DFT results

r²SCAN+U predicts that LaCoTeO6 in P312 has a single-crystal elastic constant C11 of 273 GPa, a single-crystal elastic constant C12 of 127 GPa, a single-crystal elastic constant C13 of 103 GPa, a single-crystal elastic constant C33 of 208 GPa, a single-crystal elastic constant C44 of 62.6 GPa and a single-crystal elastic constant C15 of -26.8 GPa. r²SCAN+rVV10 and r²SCAN predicts that cinnabar (HgS) in P3221 has a single-crystal elastic constant C11 of 41.6 GPa, a single-crystal elastic constant C12 of 11.0 GPa, a single-crystal elastic constant C13 of 17.9 GPa, a single-crystal elastic constant C33 of 51.7 GPa, a single-crystal elastic constant C44 of 19.6 GPa and a single-crystal elastic constant C14 of 9.6 GPa. Experiment gives HgS (P3221) a C11 of 35 GPa (α (cinnabar)), a C12 of 7.02 GPa (α (cinnabar), single crystal, constant electric field), a C13 of 8.66 GPa (α (cinnabar), single crystal, constant electric field), a C33 of 50.92 GPa (α (cinnabar), single crystal, constant electric field) and a C44 of 21.4 GPa (α (cinnabar), single crystal, constant electric field). r²SCAN predicts that K2Sn2O3 (potassium tin oxide) in I213 has a single-crystal elastic constant C11 of 48.4 GPa, a single-crystal elastic constant C12 of 15.5 GPa and a single-crystal elastic constant C44 of 20.7 GPa. r²SCAN gives RhSi2O(PO4)3 in P321 a single-crystal elastic constant C11 of 114 GPa, a single-crystal elastic constant C12 of 22.6 GPa, a single-crystal elastic constant C13 of 18.1 GPa, a single-crystal elastic constant C33 of 81.9 GPa, a single-crystal elastic constant C44 of 40.6 GPa and a single-crystal elastic constant C14 of -1.3 GPa. r²SCAN+rVV10 and r²SCAN gives Sr2MgP2 (strontium magnesium phosphide) in Cmc21 a single-crystal elastic constant C44 of 29.5 GPa, a single-crystal elastic constant C55 of 40.4 GPa and a single-crystal elastic constant C66 of 36.7 GPa. r²SCAN+rVV10 and r²SCAN predicts that Ba4Sb2O in I4mm has a single-crystal elastic constant C11 of 71.0 GPa, a single-crystal elastic constant C12 of 22.9 GPa, a single-crystal elastic constant C13 of 22.7 GPa, a single-crystal elastic constant C33 of 56.7 GPa, a single-crystal elastic constant C44 of 18.4 GPa and a single-crystal elastic constant C66 of 26.8 GPa. r²SCAN gives K2ZnSi2O6 in C2221 a single-crystal elastic constant C11 of 58.5 GPa, a single-crystal elastic constant C12 of 35.9 GPa, a single-crystal elastic constant C13 of 39.2 GPa, a single-crystal elastic constant C22 of 111 GPa, a single-crystal elastic constant C23 of 39.4 GPa and a single-crystal elastic constant C33 of 151 GPa. r²SCAN gives Sr2ScAlS5 (strontium scandium aluminum sulfide) in Cmc21 a single-crystal elastic constant C44 of 26.4 GPa, a single-crystal elastic constant C55 of 40.3 GPa and a single-crystal elastic constant C66 of 36.0 GPa. r²SCAN predicts that Ti2Pt2InSb (titanium platinum indium antimonide) in I-42d has a single-crystal elastic constant C11 of 212 GPa, a single-crystal elastic constant C12 of 115 GPa, a single-crystal elastic constant C13 of 115 GPa, a single-crystal elastic constant C33 of 210 GPa, a single-crystal elastic constant C44 of 66.8 GPa and a single-crystal elastic constant C66 of 67.2 GPa. r²SCAN predicts that SiBPN4 in R3 has a single-crystal elastic constant C11 of 474 GPa, a single-crystal elastic constant C12 of 119 GPa, a single-crystal elastic constant C13 of 113 GPa, a single-crystal elastic constant C33 of 379 GPa, a single-crystal elastic constant C44 of 39.8 GPa and a single-crystal elastic constant C14 of -6.6 GPa. r²SCAN gives Cu2InAlSe2S2 in C2 a single-crystal elastic constant C11 of 120 GPa, a single-crystal elastic constant C12 of 61.2 GPa, a single-crystal elastic constant C13 of 37.8 GPa, a single-crystal elastic constant C22 of 97.5 GPa, a single-crystal elastic constant C23 of 61.3 GPa and a single-crystal elastic constant C33 of 117 GPa. r²SCAN gives GeO2 in C2 a single-crystal elastic constant C46 of 5.1 GPa. r²SCAN+rVV10 and r²SCAN gives Ag2CuVTe4 (silver copper vanadium telluride) in P-42m a single-crystal elastic constant C11 of 44.7 GPa, a single-crystal elastic constant C12 of 15.1 GPa, a single-crystal elastic constant C13 of 17.0 GPa, a single-crystal elastic constant C33 of 49.1 GPa, a single-crystal elastic constant C44 of 11.4 GPa and a single-crystal elastic constant C66 of 7.1 GPa. r²SCAN predicts that Ca2AsPO7 in Cm has a single-crystal elastic constant C46 of 24.1 GPa. r²SCAN gives SrMgNiH4 (strontium magnesium nickel hydride) in P213 a single-crystal elastic constant C11 of 90.7 GPa, a single-crystal elastic constant C12 of 33.1 GPa and a single-crystal elastic constant C44 of 35.8 GPa. r²SCAN gives La2MgZnSe5 in Cmc21 a single-crystal elastic constant C44 of 28.5 GPa, a single-crystal elastic constant C55 of 39.9 GPa and a single-crystal elastic constant C66 of 33.6 GPa. r²SCAN+rVV10 and r²SCAN gives AgInAl4Te8 (silver indium aluminum telluride) in C2 a single-crystal elastic constant C46 of 0.2 GPa. r²SCAN gives CaGe4O9 in C2 a single-crystal elastic constant C11 of 188 GPa, a single-crystal elastic constant C12 of 80.4 GPa, a single-crystal elastic constant C13 of 99.7 GPa, a single-crystal elastic constant C22 of 185 GPa, a single-crystal elastic constant C23 of 94.1 GPa and a single-crystal elastic constant C33 of 255 GPa. r²SCAN predicts that Ca5(BO3)3F in Cm has a single-crystal elastic constant C46 of 5.7 GPa. r²SCAN predicts that Pb3ZrTi2O9 in Cm has a single-crystal elastic constant C44 of 69.4 GPa, a single-crystal elastic constant C55 of 24.0 GPa, a single-crystal elastic constant C66 of 45.0 GPa, a single-crystal elastic constant C15 of 29.5 GPa, a single-crystal elastic constant C25 of -10.8 GPa and a single-crystal elastic constant C35 of 37.5 GPa. r²SCAN gives β-NaLiSO4 in P31c a single-crystal elastic constant C11 of 67.7 GPa, a single-crystal elastic constant C12 of 25.0 GPa, a single-crystal elastic constant C13 of 30.4 GPa, a single-crystal elastic constant C33 of 104 GPa, a single-crystal elastic constant C44 of 28.2 GPa and a single-crystal elastic constant C15 of -1.8 GPa. r²SCAN gives Li2SrSnS4 (lithium strontium tin sulfide) in I-42m a single-crystal elastic constant C11 of 85.5 GPa, a single-crystal elastic constant C12 of 27.0 GPa, a single-crystal elastic constant C13 of 28.5 GPa, a single-crystal elastic constant C33 of 47.8 GPa, a single-crystal elastic constant C44 of 22.0 GPa and a single-crystal elastic constant C66 of 23.5 GPa. r²SCAN predicts that ordered W0.5Mo0.5O3 in Amm2 has a single-crystal elastic constant C44 of 41.8 GPa, a single-crystal elastic constant C55 of 65.0 GPa and a single-crystal elastic constant C66 of 64.2 GPa. r²SCAN gives Mg2HgCdS4 in I-42m a single-crystal elastic constant C11 of 74.5 GPa, a single-crystal elastic constant C12 of 53.5 GPa, a single-crystal elastic constant C13 of 52.7 GPa, a single-crystal elastic constant C33 of 70.0 GPa, a single-crystal elastic constant C44 of 26.9 GPa and a single-crystal elastic constant C66 of 27.3 GPa.